{"compound": "oxygen vacancy in amorphous In–Ga–Zn–O (In:Ga:Zn = 2:3:1)", "system": "structure 5, 174 atoms per cell", "method": "HISS + transition-state theory with r2SCAN prefactors", "remark": "a learned potential made the glass; not checked against measurements", "activation energy of the defect diffusion coefficient, charge +2, 100–400 °C [eV]": 1.69, "log D_0 (base 10, D_0 in cm²/s) from the Arrhenius relation D = D_0 exp(-E_a/kT), q = +2, 100 to 400 °C": -1.2}
{"compound": "clean β-Si3N4(0001) surface", "system": "surface N atom (bonded to 2 Si, and to Hf of the adsorbate; 0.3 Å below the adsorbate-free surface's top heavy atom) beside the adsorbed product of the step Hf(NEtMe)4 → Hf(NEtMe)3* + NEtMe*, at a coverage of 0.67/nm²", "method": "HSE06 ΔSCF on r2SCAN+rVV10 geometries", "remark": "its lab check passed, but had no case like this; the surface is metastable, as it has a lower form; the product may have lower forms", "N 1s binding energy (referenced to the vacuum level of the adsorbate-free surface, calibrated to one measured line) [eV]": 403.01, "nitrogen 1s core-electron binding energy shift (ΔCEBE) from the same level in the substrate [eV]": 0.35}
{"compound": "amorphous In-Ga-Zn oxide (In:Ga:Zn = 2:1:1)", "system": "In atom (bonded to 6 O; 3.98 Å from the defect) at interstitial H (charge +1; as a hydroxyl; nearest metals Zn at 2.3 Å, Ga at 2.4 Å, Zn at 2.9 Å, Zn at 3.0 Å and In at 3.0 Å)", "method": "r2SCAN meta-GGA", "remark": "such values missed their lab check, which had only other elements; a learned potential made the glass; the structure isn't a minimum in HSE06", "nuclear quadrupole interaction constant C_Q(¹¹⁵In) [MHz]": -181, "electric field gradient asymmetry parameter": 0.63}
{"compound": "Si(110) with hydrogen termination", "system": "reaction GeCl4(g) + H* → GeCl3* + HCl(g) (exchange with a surface group; the two bonds swap partners) at a surface Si atom, simulation cell of area 1.25 nm²", "method": "rev-vdW-DF2//r2SCAN+rVV10", "remark": "not checked against measurements", "activation energy from the adsorbed state [eV]": 2.14, "transition-state energy relative to the separated reactants [eV]": 1.80, "reverse activation barrier E_a,r with respect to the adsorbed products [eV]": 2.12, "overall barrier for reaction and desorption, taken as the largest uphill energy difference from any earlier to any later state [eV]": 2.14}